When Sc3Te2S2 (C2/m) is calculated with G0W0 from r2SCAN, the lifetime of electrons at 2 eV by G0W0 is 2.2 fs, the inelastic mean free path of electrons at 2 eV by G0W0 is 0.4 nm, the inelastic mean free path of electrons at 5 eV by G0W0 is 0.7 nm, the lifetime of holes at 2 eV by G0W0 is 9.5 fs and the inelastic mean free path of holes at 2 eV by G0W0 is 3.08 nm.

When CaSc2S4 (Pnma) is calculated with r2SCAN+rVV10, the magnetic moment is 0.0 μB per atom.